crystal & symmetry & case & theory & result \\
\hline
PtSiSb & Pbca & temperature: 300 & hybrid DFT (HSE06) & four-phonon scattering fraction for heat-carrying phonons at room temperature (BTE, HSE06) 2.8 %; phonon mean free path at which the normalized cumulative κ_L reaches 0.5 (BTE with HSE06, T = 300 K) 146.2 nm \\
ScV2O6 & Cm & temperature: 300 & hybrid DFT (HSE06) & four-phonon scattering fraction for heat-carrying phonons at room temperature (BTE, HSE06) 16.0 %; phonon mean free path at which the normalized cumulative κ_L reaches 0.5 (BTE with HSE06, T = 300 K) 5.4 nm \\
Ge3Te4 & R-3m & - & HSE06+D3 & four-phonon scattering fraction for heat-carrying phonons at room temperature (BTE, HSE06) 7.7 %; phonon mean free path at which the normalized cumulative κ_L reaches 0.5 (BTE with HSE06, T = 300 K) 13.8 nm; increase in lattice thermal conductivity on isotopic purification at room temperature (HSE06) 1.6 % \\
RuZnLaSrO6 & P21 & temperature: 300 & hybrid DFT (HSE06) & four-phonon scattering fraction for heat-carrying phonons at room temperature (BTE, HSE06) 6.0 %; phonon mean free path at which the normalized cumulative κ_L reaches 0.5 (BTE with HSE06, T = 300 K) 33.6 nm \\
rock-salt NiO & - & temperature: 300 & hybrid DFT (HSE06) & four-phonon scattering fraction for heat-carrying phonons at room temperature (BTE, HSE06) 10.0 %; phonon mean free path at which the normalized cumulative κ_L reaches 0.5 (BTE with HSE06, T = 300 K) 165.3 nm \\
wolframite-type MoMnO4 & - & temperature: 300 & hybrid DFT (HSE06) & four-phonon scattering fraction for heat-carrying phonons at room temperature (BTE, HSE06) 7.6 %; phonon mean free path at which the normalized cumulative κ_L reaches 0.5 (BTE with HSE06, T = 300 K) 4.9 nm \\
Mn4BiLaO12 & P-31m & temperature: 300 & hybrid DFT (HSE06) & four-phonon scattering fraction for heat-carrying phonons at room temperature (BTE, HSE06) 3.8 %; phonon mean free path at which the normalized cumulative κ_L reaches 0.5 (BTE with HSE06, T = 300 K) 44.9 nm \\
HfPS & Immm & temperature: 300 & hybrid DFT (HSE06) & four-phonon scattering fraction for heat-carrying phonons at room temperature (BTE, HSE06) 3.9 %; phonon mean free path at which the normalized cumulative κ_L reaches 0.5 (BTE with HSE06, T = 300 K) 70.3 nm \\
FeBi2NaO6 & R3 & temperature: 300 & hybrid DFT (HSE06) & four-phonon scattering fraction for heat-carrying phonons at room temperature (BTE, HSE06) 8.4 %; phonon mean free path at which the normalized cumulative κ_L reaches 0.5 (BTE with HSE06, T = 300 K) 28.7 nm \\
CuMnO2 & C2/m & temperature: 300 & hybrid DFT (HSE06) & four-phonon scattering fraction for heat-carrying phonons at room temperature (BTE, HSE06) 13.1 %; phonon mean free path at which the normalized cumulative κ_L reaches 0.5 (BTE with HSE06, T = 300 K) 93.7 nm \\